Fe2GaAl (space group I4/mmm); r²SCAN; mean atomic volume: 12.7 Å³ per atom
Co11Ni2Pd3 (space group Pm-3m); r²SCAN; mean atomic volume: 11.9 Å³ per atom
NaAuHfO3 (space group C2/c); r²SCAN; mean atomic volume: 14.5 Å³ per atom
Nd2Fe3CoSi4 (space group P4/nmm); r²SCAN; mean atomic volume: 16.2 Å³ per atom
Al2Sn2O5 (space group P2_1); r2SCAN+rVV10; mean atomic volume: 12.8 Å³ per atom
CuFeHf2O6 (space group P2_1/c); r2SCAN+U; mean atomic volume: 12.2 Å³ per atom
Ca3IrO5 (space group P-1); r2SCAN+rVV10; mean atomic volume: 12.9 Å³ per atom
Y2Co3Ru (space group R-3m); r²SCAN; mean atomic volume: 16.2 Å³ per atom